Computed values

* RbCl (space group Pm-3m): HSE06 calculated band gap 6.50 eV [observed: RbCl (NaCl type, Fm-3m): band gap 8.2 eV]
* LuFe2GeC (space group Cmcm): r2SCAN net spin moment 0.00 μB per atom